Computed values

Formula, Symmetry, System, Method, Remark, Result
BaIrIn4, Pmma, "Pb substituting for In (next to 2 Ir), 1 in 16", mBEEF, doubtful: it includes the strain energy of another functional's geometry, ΔE_sub 0.67 eV
ZrTi2SnSe8, -, "neutral Ti vacancy in a sheet, 24-atom cell", mTASK, -, valence band maximum below the vacuum level 6.04 eV